Simulation summary

* Y4SiSbTe2 in P2/m: r²SCAN+rVV10 average Bader volume of Y 16.8 Å3, average Bader volume of Si 36.3 Å3, average Bader volume of Sb 40.6 Å3, average Bader volume of Te 41.3 Å3
* TiPdAl2 in P4/mmm: r²SCAN average Bader volume of Ti 13.1 Å3, average Bader volume of Pd 22.0 Å3, average Bader volume of Al 12.7 Å3